First-principles data

- Fe2MnCoB4 (Pm), 2 + 2 superlattice: TPSS (remark: doubtful: it includes the strain energy of another functional's geometry) energy of formation -0.43 eV/atom